Computed values

Compound, Space group, Method, Result
Li8CoO6, "P63cm, No. 185", r2SCAN+U, hole effective density of states (Nv) at 300 K 5e+20 cm^-3; splitting between the top valence band and the next same-spin band 0.00 eV; ΔE to VB top of opposite spin 0.01 eV
Eu2ScSbO6, Fm-3m, r2SCAN, hole effective density of states (Nv) at 300 K 5.5e+21 cm^-3; splitting between the top valence band and the next same-spin band 0.00 eV